Formula  System  Functional  Remark  Electronic contribution to the permittivity along a  Optical dielectric constant along the b axis  Optical dielectric constant along the c axis
anatase TiO2 with 1 Sr for Ti and 2 Ta for Ti in 8 formula units  lowest arrangement found, stress-free, space group P1, the ideal anatase cell's axes a ≤ b  PBEsol on r2SCAN+rVV10 geometries  this method missed its lab check  5.69  5.70  5.27
CaTiO3 perovskite  Pm phase under (001) epitaxial strain of -2%, referred to pseudocubic axes a ≤ b  LDA  the same calculation in PBEsol on the r2SCAN+rVV10 structure missed its lab check  6.27  6.26  6.06
rutile TiO2/SnO2 (100) superlattice  monoclinic Pc, 2:2 cation planes per period, zero-stress geometry, ideal rutile frame  GGA-PBEsol  the same calculation in PBEsol on the r2SCAN+rVV10 structure missed its lab check  5.32  5.53  6.00
perovskite SrTiO3 with 1 N and 1 F both substituting for O per 4 formula units  unstressed, most stable arrangement identified, Pm space group, pseudo-cubic notation with a ≤ b ≤ c  PBEsol on r2SCAN+rVV10 geometries  this method missed its lab check; functionals give different space groups  6.07  6.06  6.08
anatase polymorph of TiO2 with 1 N and 1 F incorporated substitutionally at O sites for every 8 formula units  lowest arrangement found, stress-free, space group Cmm2, the ideal anatase cell's axes a ≤ b  GGA-PBEsol  the same calculation in PBEsol on the r2SCAN+rVV10 structure missed its lab check  6.77  6.85  6.31
perovskite SrTiO3 with 3 Zr for Ti in 8 formula units  one quasi-random cell, stress-free, space group P1, pseudocubic axes a ≤ b ≤ c  GGA-PBEsol  the same calculation in PBEsol on the r2SCAN+rVV10 structure missed its lab check  5.34  5.35  5.41
(Mg, H) co-doped rutile TiO2 (1 Ti-site Mg and 2 interstitial H in 16 f.u.)  lowest-energy arrangement identified, zero stress, space group P1, ideal rutile cell setting with a ≤ b  GGA-PBEsol  the same calculation in PBEsol on the r2SCAN+rVV10 structure missed its lab check; the rutile cell can't hold a distortion that may lower it  6.57  6.65  7.93
rutile-phase TiO2 containing 1 Ga and 1 Ta in place of Ti atoms per 16 formula units  lowest arrangement found, stress-free, space group Fmmm, the ideal rutile cell's axes a ≤ b  PBEsol on r2SCAN+rVV10 geometries  this method missed its lab check  7.03  7.03  8.32
(Er, F) co-doped rutile TiO2 with 1 Er replacing Ti and 1 F replacing O in 8 formula units  most stable of the configurations tested, unstressed, monoclinic Cm, axes as in ideal rutile with a ≤ b  PBEsol on r2SCAN+rVV10 geometries  this method missed its lab check  6.22  6.22  7.06
Ruddlesden-Popper Sr3Ti2O7 with 1 Ti replaced by Hf per 2 formula units  stress-free, space group C2, the ideal Ruddlesden-Popper cell's axes a ≤ b  PBEsol on r2SCAN+rVV10 geometries  this method missed its lab check  5.15  5.15  4.98
TiO2 in its rutile form  (110) film strained 25% of the way to the lattice of RhO2, space group Ima2, the ideal rutile cell's axes a ≤ b  PBEsol on r2SCAN+rVV10 geometries  this method missed its lab check; its symmetry isn't settled  7.51  7.51  8.86
rutile TiO2/GeO2 (101) superlattice  1 + 1 cation layers per period, relaxed at zero stress, P21/c, referred to the ideal rutile unit cell axes  LDA  the same calculation in PBEsol on the r2SCAN+rVV10 structure missed its lab check  5.89  5.90  6.68
rutile TiO2/SnO2 (001) superlattice  3 and 1 cation planes in turn, stress-free, space group Imma, the ideal rutile cell's axes a ≤ b  LDA  the same calculation in PBEsol on the r2SCAN+rVV10 structure missed its lab check  6.31  6.31  7.32
rutile cell of 8 TiO2 formula units with 2 Ti replaced with Ga and 1 O atom removed  lowest-energy configuration found, (110) film epitaxially strained to IrO2, space group P1, axes of the ideal rutile cell with a ≤ b  GGA-PBEsol  the same calculation in PBEsol on the r2SCAN+rVV10 structure missed its lab check; for one orientation of the dopants  5.98  6.23  6.92
rutile-phase TiO2 containing 1 Mg and 2 Ta in place of Ti atoms per 8 formula units  most stable configuration found, fully relaxed cell, orthorhombic Imm2, parent rutile axes with a ≤ b  GGA-PBEsol  the same calculation in PBEsol on the r2SCAN+rVV10 structure missed its lab check  6.27  6.27  7.11
TiO2 in its rutile form  epitaxial (001) film, 50% of the misfit to MoO2 accommodated elastically, space group I-4, undistorted rutile axes with a ≤ b  GGA-PBEsol  the same calculation in PBEsol on the r2SCAN+rVV10 structure missed its lab check  6.52  6.52  8.43